Simulation summary

## rhombohedral Sc₂CuAl₃ (R-3m, No. 166)
r²SCAN results
energy liberated by reaction with solid Al: 0.40 eV per Al atom
first-stage gravimetric Al uptake capacity: 11.5 %

## rhombohedral Li₄Ta₃NbO₁₂ (R3, No. 146)
r²SCAN results
calculated density: 6.75 g/cm³
energy above the lowest-energy combination of other phases: 1 meV atom⁻¹
cohesive energy: 6.44 eV/atom

## tetragonal Ni₃P(110) on a cubic CoSi₂(110) substrate
r2SCAN+rVV10 results
work of separation: 3.09 J m⁻²
shortest interfacial contact distance: 2.16 Å
work function difference (Ni₃P minus CoSi₂): -0.137 eV

## tetragonal HgI₂(001) on an orthorhombic BiNbO₄(100) substrate
r2SCAN+rVV10 results
work of separation: 0.227 J m⁻²
shortest interfacial contact distance: 3.17 Å
interfacial dipole: -0.0988 eV

## cubic ThTe(110) on a cubic AlP(110) substrate
r2SCAN+rVV10 results
remark: this method failed a lab check: work of separation
work of separation: 1.51 J m⁻²

## BiScO3/Sr0.5Ca0.5Zr0.25Sn0.75O3 on KTaO3(001)
a dielectric-dependent hybrid+SOC results
VBM of BiScO₃ relative to Sr₀.₅Ca₀.₅Zr₀.₂₅Sn₀.₇₅O₃: 1.52 eV
calculated band gap Eg of BiScO₃: 3.52 eV
calculated band gap Eg of Sr₀.₅Ca₀.₅Zr₀.₂₅Sn₀.₇₅O₃: 5.60 eV

## junction between Ga₀.₃₇₅In₀.₆₂₅As and In₀.₁₂₅Al₀.₇₅Ga₀.₁₂₅As₀.₈₇₅P₀.₁₂₅, (110) orientation, at the in-plane lattice constant of InP
HSE06+SOC results
CBM of In0.125Al0.75Ga0.125As0.875P0.125 relative to Ga0.375In0.625As: 0.732 eV
VBM of Ga0.375In0.625As relative to In0.125Al0.75Ga0.125As0.875P0.125: 0.341 eV
calculated band gap Eg of Ga0.375In0.625As: 0.553 eV
calculated band gap Eg of In₀.₁₂₅Al₀.₇₅Ga₀.₁₂₅As₀.₈₇₅P₀.₁₂₅: 1.63 eV

## Ti₃SiC₂/AlAs(001) metal-semiconductor junction
r2SCAN with HSE06 band edges results
remark: this method failed a lab check: a barrier's change between two contacts on one III–V crystal; this method failed a lab check: a barrier's change between two nitrides or other such compounds on Si or Ge
Schottky barrier height for electrons: 0.687 eV
Schottky barrier height for holes: 1.31 eV

## cubic Si(111) on a monoclinic PbTi₃O₇(001) substrate
r2SCAN+rVV10 results
work of separation: 2.14 J m⁻²
shortest interfacial contact distance: 1.68 Å
interfacial dipole: 1.62 eV

## cubic Pt(111) on an orthorhombic ThS₂(001) substrate
r2SCAN+rVV10 results
shortest interfacial contact distance: 2.26 Å
interfacial dipole: 1.32 eV

## F-43m ZnS(110) on C2/c SrGeO3(100)
r2SCAN+rVV10 with HSE06 band edges results
VBM of ZnS relative to SrGeO₃: 1.35 eV
CBM of ZnS relative to SrGeO₃: -0.511 eV

## P212121 KAs(010) on I41/amd HfSiO4(100)
r2SCAN+rVV10 results
work of separation: 0.400 J m⁻²
shortest interfacial contact distance: 2.56 Å
interfacial dipole: -1.67 eV